Calculated properties

[r2SCAN ΔSCF on r2SCAN+rVV10 geometries] am-SiO₂ with a surface OH concentration of 4.1 per nm², C atom (in C8H20HfO4; bonded to 2 H, O and C; C-O 1.45 Å, C-C 1.51 Å) of reacted Hf(OEt)4 (split into C6H15HfO3 (on O) and C2H5O (on Si)), surface coverage 0.34 nm⁻² (remark: not checked against measurements; one small patch, and a learned potential made the glass; the surface is metastable, as it has a lower form; other products may be lower): core-level C 1s binding-energy shift (relative to C bonded to 2 H, O and C in gaseous Hf(OEt)4) = 0.35 eV
[HSE06 ΔSCF on r2SCAN+rVV10 geometries] monoclinic HfO₂ (-111) surface after fluorination (18.3 × 10¹⁴ F atoms/cm²), C atom (bonded to 2 H, C and S) of intact adsorbed BuSH, surface coverage 0.76 nm⁻² (remark: not checked against measurements; the surface is metastable, as it has a lower form; a bond of the surface opens): core-level C 1s binding-energy shift (relative to C bonded to 2 H, C and S in gaseous BuSH) = 0.01 eV